Q: What does r2SCAN+rVV10 give for the (110) surface of CoCu2Al2 (I4mm) (6.3 Å film) (remark: doubtful: it includes the strain energy of another functional's geometry)?
A: The surface energy γ is 1.69 J/m^2.

Q: What does r2SCAN+rVV10 give for the (110) surface of TiTaNiAu (P4mm) (9.0 Å film)?
A: The surface energy γ is 2.38 J/m^2.

Task: estimate the DFT (PBEsol) result for the (001) facet of Fe₃Co₂ (I4/mmm) (film thickness 21.1 Å).
Answer: surface energy γ 3.00 J/m^2

Q: What does r2SCAN+SOC give for the (001) surface of VMo4 (C2/m) (10.7 Å film)?
A: The surface energy γ is 3.35 J/m^2.

Task: estimate the r2SCAN meta-GGA result for the (110) facet of Ti₄RuAg (P4/mmm) (film thickness 8.5 Å).
Answer: surface energy γ 2.14 J/m^2

Q: What does r2SCAN meta-GGA give for the (010) surface of orthorhombic Cu2GeSe3 (Imm2) (17.5 Å film)?
A: The surface energy γ is 0.32 J/m^2.

Q: What does SevenNet-l3i5 (machine-learned potential) give for the (110) facet of brannerite UTi₂O₆ (film thickness 13.7 Å)?
A: The surface energy γ is 0.69 J/m^2.

Q: What does r2SCAN+SOC give for the (101) facet of Nb₅VW₄ (P4/mmm) (film thickness 9.4 Å) (remark: doubtful: it includes the strain energy of another functional's geometry)?
A: The surface energy γ is 3.30 J/m^2.

Q: What does SOGGA give for the (100) facet of Cs₃PtO₄ (I4/mmm) (film thickness 13.5 Å) (remark: doubtful: it includes the strain energy of another functional's geometry)?
A: The surface energy γ is 0.38 J/m^2.

Task: estimate the DFT-LDA result for the (112̄0) facet of CaBi₂O₆ (P3̄1m) (film thickness 11.1 Å) (remark: doubtful: it includes the strain energy of another functional's geometry).
Answer: surface energy γ 1.26 J/m^2

Q: What does HSE12s give for the (112̄0) facet of LaPdSi (P6₃/mmc) (film thickness 8.4 Å) (remark: doubtful: it includes the strain energy of another functional's geometry)?
A: The surface energy γ is 1.36 J/m^2.

Q: What does HSE06 hybrid DFT give for the (100) facet of CaMgP (I4/mmm) (film thickness 6.1 Å) (remark: doubtful: it includes the strain energy of another functional's geometry)?
A: The surface energy γ is 1.05 J/m^2.